Computed values

amorphous SiO2 with 4.1 Si-CH3 per nm², surface C atom (bonded to 3 H, and to C of the adsorbate; 0.8 Å below the adsorbate-free surface's top heavy atom) beside reacted C2H4 (turned into C3H7 (with CH3 from the slab, on Si)), coverage 0.69 per nm² / r2SCAN on r2SCAN+rVV10 geometries (remark: one small patch, and a learned potential made the glass; other products may be lower) / ground-state QTAIM charge of C: 0.01 e / Bader charge of C with the core hole (hole charge included): -1.09 e